Simulation summary

Formula & Space group & Case & Method & Remark & Result \\
\hline
amorphous mixed oxide of indium, gallium and zinc in the atomic proportions 2:2:1 & - & In atom (bonded to 6 O; 3.58 Å from the defect) at interstitial H (charge -1; as H on metal; nearest metals In at 1.8 Å, In at 2.1 Å, Ga at 3.3 Å, Zn at 3.4 Å and In at 3.6 Å) & LAK on r2SCAN geometries & such values missed their lab check, which had only other elements; a learned potential made the glass; usually not the lowest form at this charge & ¹¹⁵In C_Q -256 MHz \\
c-[C(O)CCHCH2CCHCHCH2]* + O* → c-[C(O)CCHCHCCHCHCH2]* + OH* on Rh(211) & - & - & rev-vdW-DF2 & not checked against measurements & reaction energy at infinite separation of the adsorbed species -0.39 eV \\
elemental silicon (Si) & - & Te substitutional neighboring an O interstitial defect (Te_Si–O_i), charge +2, atom: Te with 4 Si at 2.57 to 2.63 Å and 1 O at 3.04 Å, part of the defect & PBEsol ΔSCF on r2SCAN geometries & such values missed their lab check, which had only other elements; one k-point can split like atoms by about 0.3 eV & Te 3d core-level binding energy shift relative to substitutional Te on the Si site in charge state +2 -0.15 eV \\
bare (111) face of copper & - & reaction Hf(OiPr)4 → C12H27HfO4* + H* (by C-H scission; Hf(OiPr)4 = tetraisopropoxohafnium) at a full inhibitor layer of butanethiol (bound by BuSH → C4H9S* + ½ H2; 6.1 per nm²), less one molecule per cell,, surface cell area 1.48 nm², p = 10 Pa & transition-state theory on optB88-vdW//r2SCAN+rVV10 & not checked against measurements; a surface atom is drawn up, over an unknown barrier; an unconfirmed saddle; with estimated vibrations & log10 k_r (reverse reaction, k_r in s⁻¹) at 250 °C 8.0 \\
cubic BAs & F-43m & interstitial Al & HSE & a lower state may be missing; a less sure level; may be too deep; this method missed its lab check & ε(+1/0) − E_v 1.77 eV; E_c − ε(+1/0) 0.06 eV \\
bare Co(0001) & - & F atom (bonded to Mo; F-Mo 1.86 Å) of intact adsorbed MoF6, coverage 1.19 per nm² & r2SCAN+rVV10 & at best metastable, as a reacted form is lower & z coordinate relative to the highest non-hydrogen atom of the slab without adsorbate 4.5 angstrom \\
substitutional nitrogen impurity (N_O) in amorphous InGaZnO4 prepared by melt quenching at 270 K/ps & - & at an O site with original Ga–O bonds of 1.90 and 2.04 Å and In–O bonds of 2.12 and 2.30 Å & HSE & a learned potential made the glass; not checked against measurements, and a related check on crystals missed; one site in one model & ε(+1/-1) − E_v 2.02 eV \\
gas-phase dissociative electron attachment e⁻ + BuPO3H2 → CH3CH2CH2CH2PO2OH + H⁻ & - & parent molecule: butylphosphonic acid & B2GP-PLYP-D3(BJ)//ωB97X-D3(BJ) & not checked against measurements & minimum energy thermochemically required for the reaction at 0 K 4.27 eV \\
gas-phase reaction WF5 + NH3 → WF4(NH2) + HF & - & - & ωB97M-V//PBE0-D3(BJ) & not checked against measurements & ΔrH(298 K) -20.2 kJ/mol; ΔG_rxn at 298 K and 1 bar -14 kJ/mol; ΔG_rxn at 500 K and 1 bar -11 kJ/mol; ΔG_rxn at 700 K and 1 bar -9 kJ/mol \\
the gas-phase dissociative ionization e⁻ + AlCl2(NSi2H6) → AlCl2 + NSi2H6⁺ (rearranged) + 2 e⁻ & - & - & ωB97M-V//ωB97X-D3(BJ) & not checked against measurements & minimum energy thermochemically required for the reaction at 0 K 10.58 eV \\
carbon (C) & Fd-3m & cleavage on the (100) plane & r²SCAN & this method missed its lab check; leaves out plastic flow and lattice trapping & lowest mode-I Griffith critical stress intensity K_G among all crack-front directions 3.46 MPa m^0.5; highest mode-I Griffith critical stress intensity K_G among all crack-front directions 3.48 MPa m^0.5 \\
C on S's site in free-standing monolayer 1T-SnS2 & - & - & dielectric-dependent range-separated hybrid r2SCAN & the same atoms are lower as another defect; such values missed their lab check & ε(+1/0) − E_v 2.02 eV; E_c − ε(+1/0) 1.56 eV; ε(+1/0) vs. vacuum -6.00 eV \\